Calculated properties

amorphous SiO2 with 4.1 OH per nm², band of the Si-O stretch of OH bonded to Si (mixed with the bend of OH bonded to Si; motion of the slab's own bonds; the higher in wavenumber of 2 such; one mode per cell) at the reacting site after the step O-H* + O-MoCl4* → (O)2MoCl3* + HCl (earlier: MoCl5 binds at O-H and loses Cl as HCl), 1.5 nm² cell by rev-vdW-DF2 (remark: one small patch, and a learned potential made the glass; another conformer than in r2SCAN+rVV10; the product may have lower forms) => average length of the stretching bonds 1.610 Å